Simulation summary

Q: What does r2SCAN with HSE06 band edges give for the Zn–GaN(000-1) interface (remark: this method failed its lab check)?
A: The electron barrier is 1.24 eV and the hole barrier is 1.91 eV.

Q: What does r2SCAN with HSE06 band edges give for the PtSn4–AlGaSb2(110) interface (remark: this method failed its lab check)?
A: The electron barrier is 0.52 eV and the hole barrier is 0.32 eV.

Task: estimate the HSE06 result for the interface of TiN(001) on Si(001) (remark: an idealized interface; the same calculation in r2SCAN failed its lab check).
Answer: electron barrier 0.68 eV and hole barrier 0.47 eV

Task: estimate the r2SCAN+rVV10 with HSE06 band edges result for P63/mmc Ru(0001) on P42/mnm MgTa2O6(101) (remark: this method failed a lab check: a barrier's change between two metals on one substrate).
Answer: electron barrier 0.91 eV and hole barrier 3.53 eV